Q: What does Vashishta (force field) give for alpha-quartz SiO₂ (-1.6% equibiaxial strain in (0001))?
A: The strain energy is 1.537 meV atom⁻¹ and the mean biaxial stress (tension positive) is -1.233 GPa.

Q: What does DFT-PBEsol give for AlGa₃P₄ (space group No. 215) (ε_biax = +3% in the (001) plane, all other strains zero)?
A: The strain energy is 20.07 meV atom⁻¹ and the mean biaxial stress (tension positive) is 5.128 GPa.